DFT results

formula  symmetry  system  method  remark  result
orthorhombic TiCoAl4  Amm2  neutral C interstitial defect, 36-atom supercell  r2SCAN  -  electronic density of states near the Fermi level (within about 0.4 eV) 0.510 states/eV per atom
tetragonal YAgIn5  P4/mmm  Zn-on-In substitution (12-fold site), 1 out of 20  r2SCAN  -  substitution energy 0.23 eV
Ti3Mo2Zn  -  (101)-oriented slab, ~9 Å slab cut parallel to the {310} planes of the cubic parent structure  r2SCAN  -  computed electronic band gap 0.00 eV
alpha-As2Te3  C2/m  Na substituting for As (3-fold site), 1 in 12  rVV10  -  computed E_gap (HOMO-LUMO) 0.000 eV
trigonal W3VS7Se  P3m1  Sb-on-Se substitution, 1 out of 4  r2SCAN  doubtful: it includes the strain energy of another functional's geometry  substitution energy 2.39 eV
monoclinic Ni8Cu2Au  C2/m  -  PBEsol  -  formation energy 0.05 eV/atom
rhombohedral BiInO3  R3c  Ti-on-Bi substitution, 1 out of 8  PBEsol  -  computed largest spacing between adjacent energy levels near the Fermi level 2.576 eV; computed E_gap (HOMO-LUMO) 0.000 eV
monoclinic Mg2RhNiSb2  C2/c  Bi-on-Sb substitution, 1 out of 8  MACE-MPA-0 (machine-learned potential)  -  substitution energy 0.60 eV